According to r²SCAN on HSE06 geometries, substitutional Ni on the La site in hexagonal La2O3 (charge -2, spin 1/2, about C1 symmetry, nucleus: La with 7 O at 2.37 to 2.75 Å, 4.63 Å from the atom with the most spin) (remark: hardly checked against measurements for such a metal; the isotropic part lacks core polarization) has an isotropic hyperfine constant a_iso of ¹³⁹La of 17.8 MHz and an axial component T of the ¹³⁹La A-tensor (A∥ = a_iso + 2T) of 2.71 MHz.